First-principles data

At the r²SCAN+rVV10 level, AgAl2CsZn12 (Amm2) shows a ΔE_f of 0.01 eV/atom.

According to r²SCAN+rVV10, CsLi2Sb (R-3m) has a ΔE_f of -0.62 eV/atom.